DFT results

Formula, Space group, Theory, Worst-axis ρ0λ [×10⁻¹⁶ Ω m²]
Ca2ScO3, Immm, DFT (r2SCAN), 18.1
Sc2Ni3Al, P63/mmc, DFT (r2SCAN), 17.2